Computed values

PBE gives MgZn₅O₆ (Cm) ((001) plane strained biaxially by -2.25%, remaining dimensions unchanged) a mean electron effective mass of 0.19 electron masses. LDA predicts that BaMnAsCl (Cm) has a mean electron effective mass of 0.88 electron masses. PBE gives In₂GaAlO₆ (P6̄m2) a mean electron effective mass of 0.22 electron masses. PBEsol gives smithsonite (ZnCO₃) (R3̄c) a mean electron effective mass of 0.67 electron masses. PBEsol gives MgCd₂ZnO₄ (P3m1) a mean electron effective mass of 0.10 electron masses. PBE+D3 predicts that Li₅SbO (F4̄3m) has a mean electron effective mass of 0.13 electron masses. PBEsol+D3 predicts that tetragonal CsPb2Cl5 (I4/mcm) (on the lattice of CsPb2Br5) has a mean electron effective mass of 0.76 electron masses. PBEsol gives GaAlPSb (I2₁2₁2₁) a mean electron effective mass of 0.09 electron masses. GFN1-xTB (tight binding) gives AlB5N6 (P-62m) (-1.5% uniaxial strain along [1-100]) (remark: doubtful) a mean electron effective mass of 1.21 electron masses. r²SCAN predicts that ZnAl2Se4 (I-4) (-2% uniaxial strain along [001]) has a mean electron effective mass of 0.23 electron masses. PBEsol predicts that BaHfTi₂O₇ (Imma) (at 4 GPa) has a mean electron effective mass of 0.96 electron masses. PBE gives PbGeMoO₆ (P312) (remark: doubtful) a mean electron effective mass of 0.99 electron masses. PW91 predicts that ordered Ga₀.₈Al₀.₂As (Cm) (+2% strain along [010], no Poisson relaxation) (remark: doubtful: the gap is so narrow that the bands may be inverted) has a mean electron effective mass of 0.02 electron masses. LDA predicts that InGa₃P₃As (Cm) ((001) in-plane biaxial strain of -1%) has a mean electron effective mass of 0.07 electron masses. PBE gives CSi₃O₈ (C2/m) a mean electron effective mass of 2.01 electron masses. PBEsol gives ordered Ga₀.₅Al₀.₅N (Pm) ((010) plane strained biaxially by +2.4%, remaining dimensions unchanged) a mean electron effective mass of 0.22 electron masses. r²SCAN predicts that ordered Cd₀.₅Mg₀.₅Te (P3m1) has a mean electron effective mass of 0.15 electron masses. PBE gives BaCdPF (P4/nmm) a mean electron effective mass of 0.27 electron masses. rev-vdW-DF2 gives Sn2Ge2SSe3 (Pm) (+0.8% biaxial strain in the (001) plane) (remark: doubtful: the k-points may have missed a band edge, or a crossing of bands) a mean electron effective mass of 0.25 electron masses. mBJ gives tetragonal PbTiO₃ (P4mm) ((110) in-plane biaxial strain of -1.6%) (remark: doubtful) a mean electron effective mass of 1.01 electron masses. vdW-DF-C09 predicts that In₃AlP₂As₂ (Cm) ((001) plane strained biaxially by +2%, remaining dimensions unchanged) has a mean electron effective mass of 0.04 electron masses. rSCAN gives PbCdSe₂ (Pmn2₁) a mean electron effective mass of 1.02 electron masses. r²SCAN gives LiTaO₃ (P4/mbm) a mean electron effective mass of 0.46 electron masses. PBE predicts that RbMg₂AsSe (I4̄m2) has a mean electron effective mass of 0.14 electron masses. Measurements on unstrained Te (P3121) find an electron mass of 0.08 m_e. PBE predicts that trigonal Te (P3₁21) ((0001) in-plane biaxial strain of +2%) has a mean electron effective mass of 0.07 electron masses. LDA gives Al₈AsPSb₆ (Amm2) (sheared by +1.8% between the [001] and [100] axes) a mean electron effective mass of 0.16 electron masses. PBE predicts that BaCaAsI (Pmm2) has a mean electron effective mass of 0.31 electron masses. PBEsol gives ordered Ge₀.₂₅Si₀.₇₅O₂ (P3) ((0001) in-plane biaxial strain of -1%) a mean electron effective mass of 1.37 electron masses. PBE predicts that ScGe₂TaO₆ (Fm3̄m) has a mean electron effective mass of 0.29 electron masses. In experiments on SiO2 (amorphous), the electron mass is 0.5 m_e (film, tunnelling effective mass, thermally grown thin oxide, Fowler-Nordheim tunnelling). PBEsol predicts that high quartz (SiO₂) (+2% uniaxial strain parallel to [0001]) has a mean electron effective mass of 0.52 electron masses. PBEsol+D3(BJ) gives MgGeO₃ (R32) a mean electron effective mass of 0.31 electron masses. LDA predicts that In₂Sb₂S₃Te₃ (Cm) has a mean electron effective mass of 0.22 electron masses.